* Sc4Sb2BiP (P-3m1, #164): MACE-MPA-0 (machine-learned potential) single-crystal elastic constant C44 60.90 GPa, Poisson's ratio (Hill) 0.257, longitudinal sound speed in the polycrystalline material 4.651 km s⁻¹, transverse acoustic velocity v_T in polycrystalline form 2.660 km s⁻¹, Debye temperature (elastic) 304.2 K
* SnSi3C2Ge2 (Cm, #8), under 1.5 GPa pressure: LDA average DOS within approximately ±0.2 eV of the Fermi level 0.238 states/eV per atom